Simulation summary

orthorhombic ordered In0.75Ga0.25P0.75As0.25 (No. 25), biaxial ε∥ = -1.2%, (001) plane by PBE+D3(BJ) => calculated band gap 0.45 eV
tetragonal Ni6PtMn (No. 123), P = 20 GPa by PBE => volume 10.8 Å³/atom